As2 Ca1 Sr1 Zn1 (Cmc21, orthorhombic) by OFR2 -> directionally averaged hole effective mass (harmonic mean) 0.271 mₑ
Cs3 Po2 Ta1 Te2 (Fmm2, orthorhombic) by DFT (PBEsol) -> directionally averaged hole effective mass (harmonic mean) 0.921 mₑ
Ba2 Cl2 F1 H1 (P-4m2, tetragonal) by optPBE-vdW (remark: doubtful) -> directionally averaged hole effective mass (harmonic mean) 4.016 mₑ
ordered PtI0.5Br1.5 (P1, triclinic) by MGGAC (remark: doubtful) -> directionally averaged hole effective mass (harmonic mean) 2.786 mₑ
Al1 Cs1 Se3 (Cc, monoclinic) by DFT (r2SCAN) -> directionally averaged hole effective mass (harmonic mean) 1.539 mₑ
ordered CsLi2As0.5Sb0.5 (Pmm2, orthorhombic) by DFT (PBEsol) (remark: doubtful) -> directionally averaged hole effective mass (harmonic mean) 0.366 mₑ
Ag2 Ca1 S2 (P-3m1, trigonal) by DFT (r2SCAN) -> directionally averaged hole effective mass (harmonic mean) 0.808 mₑ
ordered Mg0.5Zn0.5Se (P3m1, trigonal) by LAK -> directionally averaged hole effective mass (harmonic mean) 0.462 mₑ
ordered Mg0.25Cd0.25Zn0.5Te0.5S0.5 (P2, monoclinic) by WC -> directionally averaged hole effective mass (harmonic mean) 0.301 mₑ, mixing energy relative to MgCdZn2S4 and MgCdZn2Te4 in the P-42m structure 47.53 meV atom⁻¹
Ba1 Cu1 F4 (P4/mbm, tetragonal) by WC (remark: doubtful) -> directionally averaged hole effective mass (harmonic mean) 3.186 mₑ
RbNaH2Cl4 (I422) by mTASK (remark: doubtful) -> directionally averaged hole effective mass (harmonic mean) 1.757 mₑ
Cl2 F4 Sr1 Zn2 (Cm, monoclinic) by DFT (r2SCAN) (remark: doubtful) -> directionally averaged hole effective mass (harmonic mean) 2.240 mₑ
Al2 In1 N4 Y1 (I-4, tetragonal) by TASK (remark: doubtful) -> directionally averaged hole effective mass (harmonic mean) 1.347 mₑ
As1 I1 Te1 (P63mc, hexagonal) by rVV10 -> directionally averaged hole effective mass (harmonic mean) 0.655 mₑ, polycrystalline shear modulus in the Voigt-Reuss-Hill approximation 15.02 GPa, isotropic Young's modulus in the Voigt–Reuss–Hill (VRH) scheme 38.16 GPa, elastic stiffness constant C11 59.20 GPa, elastic stiffness constant C12 21.46 GPa
Hg1 Li2 Se3 Si1 Te1 (Cm, monoclinic) by DFT (r2SCAN) -> directionally averaged hole effective mass (harmonic mean) 0.974 mₑ, frequency of the highest optical mode at Γ in the computed cell 426.7 1/cm
I4 In1 Li2 Na1 (P2/m, monoclinic) by DFT (PBEsol) -> directionally averaged hole effective mass (harmonic mean) 0.661 mₑ, polycrystalline shear modulus in the Voigt-Reuss-Hill approximation 9.15 GPa, isotropic Young's modulus in the Voigt–Reuss–Hill (VRH) scheme 23.76 GPa, Hill-averaged Poisson ratio 0.298, polycrystalline P-wave velocity 2.689 km/s
Ga3AlSbAs3 (Pmm2) by DFT (r2SCAN) -> directionally averaged hole effective mass (harmonic mean) 0.135 mₑ
Br6 Pd1 Tl2 (Fm-3m, cubic) by rMS-RPBEl (remark: doubtful) -> directionally averaged hole effective mass (harmonic mean) 1.685 mₑ
B2 S4 Sr1 (Cccm, orthorhombic) by DFT (r2SCAN) (remark: doubtful) -> directionally averaged hole effective mass (harmonic mean) 0.698 mₑ
N1 P5 Sr9 (Cm, monoclinic) by DFT (PBEsol) -> directionally averaged hole effective mass (harmonic mean) 0.796 mₑ, frequency of the highest optical mode at Γ in the computed cell 321.0 1/cm
ordered Cd0.75Hg0.25S0.5Se0.5 (R3m, rhombohedral) by r2SCAN+D3(BJ)-ATM -> directionally averaged hole effective mass (harmonic mean) 0.196 mₑ
Be2 Pb1 Te4 Zn1 (P3m1, trigonal) by DFT (r2SCAN) -> directionally averaged hole effective mass (harmonic mean) 0.411 mₑ
Mg2GeO4 (Fddd) by MGGAC -> directionally averaged hole effective mass (harmonic mean) 1.518 mₑ
ordered Zn0.25Cd0.75Te (R3m, rhombohedral) by rev-vdW-DF2 -> directionally averaged hole effective mass (harmonic mean) 0.116 mₑ
RbKAuP (P21/m) by DFT (r2SCAN) -> directionally averaged hole effective mass (harmonic mean) 1.631 mₑ
Ca1 O3 Zr1 (R-3, rhombohedral) by DFT (PBEsol) (remark: doubtful) -> directionally averaged hole effective mass (harmonic mean) 2.420 mₑ
Br2 Ca1 Cd1 (R-3m, rhombohedral) by DFT (PBEsol) -> directionally averaged hole effective mass (harmonic mean) 0.811 mₑ, polycrystalline shear modulus in the Voigt-Reuss-Hill approximation 4.10 GPa, isotropic Young's modulus in the Voigt–Reuss–Hill (VRH) scheme 10.41 GPa, elastic stiffness constant C11 23.07 GPa, elastic stiffness constant C12 5.13 GPa
As4 C5 (R3c, rhombohedral) by DFT (r2SCAN) -> directionally averaged hole effective mass (harmonic mean) 1.052 mₑ
B1 In2 N5 Y2 (R-3m, rhombohedral) by r2SCAN+rVV10 -> directionally averaged hole effective mass (harmonic mean) 0.669 mₑ
InAl2P2N (Imm2) by DFT (PBEsol) -> directionally averaged hole effective mass (harmonic mean) 0.504 mₑ, polycrystalline shear modulus in the Voigt-Reuss-Hill approximation 48.95 GPa, isotropic Young's modulus in the Voigt–Reuss–Hill (VRH) scheme 126.2 GPa, Hill-averaged Poisson ratio 0.289, Vickers hardness predicted by an empirical model 7.392 GPa
ordered ScIn0.5Ga0.5O3 (P-3m1, trigonal) by v2-sregTM -> directionally averaged hole effective mass (harmonic mean) 0.739 mₑ
Cs2 Ga1 I4 Na1 (P2/m, monoclinic) by DFT (r2SCAN) -> directionally averaged hole effective mass (harmonic mean) 1.124 mₑ